| formula | system | functional | result |
|---|---|---|---|
| first intermediate in the aqueous cleavage of the Si-N bond of SiH3-NHSiH3 (a cluster model of hydrogen-rich nitride or polysilazane) by water | 3 further explicit waters, in pure water, associative path; at this point: adduct | B3LYP-D4/C-PCM | Si–N distance to the leaving group 2.496 Å; interatomic distance between Si and O in the new bond 1.719 Å; angle between the newly formed bond and the leaving-group bond 175 degrees |
| gas-phase proton-transfer reaction SiH2Cl2 + N2H4 → SiH2ClNHNH2 + HCl | - | ωB97X-D3(BJ) | length of the newly formed Si–N bond in the first product 1.70 Å; MBO of the newly formed Si–N bond in product 1 1.28; first product's Hirshfeld charge on silicon 0.37 e; length of the newly formed H–Cl bond in the second product 1.28 Å; H-Cl Mayer BO (bond formed, product 2) 0.99 |
| the transition state of the gas-phase reaction Si(CH3)2(N(CH3)2)2 + cyclo[NHSiH2NHSiH2] → Si(CH3)2(N(CH3)2)(NHSiH2NHSiH2N(CH3)2) | singlet path; second reactant: a molecular model of a silazane ring of two Si; surface modeled: silicon nitride | ωB97X-D3(BJ) | Si-N distance (longer forming bond) 1.86 Å; Si-N Mayer bond order (longer forming bond) 0.86 |
| third intermediate in the aqueous cleavage of the Si-N bond of SiH2(NH2)-NHSiH3 (a cluster model of hydrogen-rich nitride or polysilazane) by F⁻ | 3 further explicit waters, etchant at 1 mol/L, associative path; at this point: adduct | B3LYP-D4/C-PCM | Si–N distance to the leaving group 1.864 Å |
| TS3 (Si–N bond cleavage, Si nitride model cluster Si(NH2)2F-NHSiH3, aqueous HF2⁻ etchant) | no further explicit waters, etchant at 1 mol/L, associative path; at this point: Si-N breaks | B3LYP-D4/C-PCM | Si–N distance to the leaving group 2.892 Å; abs(ν_imag) 90 cm⁻¹ |
| the fourth transition state in the aqueous cleavage of the Si-N bond of Si(OSiH3)(NH2)2-NHSiH3 (a cluster model of silicon oxynitride) by HF with H3O⁺ | 3 further explicit waters, etchant at 1 mol/L, its parts already together, associative path; at this point: H transfer | B3LYP-D4/C-PCM | Si–N distance to the leaving group 1.806 Å; abs(ν_imag) 371 cm⁻¹ |
| first intermediate in the aqueous cleavage of the Si-N bond of Si(NH2)(OH)2-NHSiH3 (a cluster model of silicon nitride) by HF with H3O⁺ | 3 further explicit waters, etchant at 1 mol/L, its parts already together, associative path; at this point: adduct | B3LYP-D4/C-PCM | Si–N distance to the leaving group 1.717 Å; interatomic distance between Si and F in the new bond 1.731 Å; angle between the newly formed bond and the leaving-group bond 91 degrees |
| intermediate in the aqueous cleavage of the Si-N bond of Si(NH2)3-NHSiH3 (a cluster model of silicon nitride) by HCl | 3 further explicit waters, etchant at 1 mol/L, its parts already together, associative path; at this point: adduct | B3LYP-D4/C-PCM | Si–N distance to the leaving group 1.976 Å; interatomic distance between Si and Cl in the new bond 2.414 Å; angle between the newly formed bond and the leaving-group bond 179 degrees |